DFT results

Formula, Symmetry, Theory, Electron effective mass [mₑ]
RhMgKH6, F-43m, mBEEF, 0.63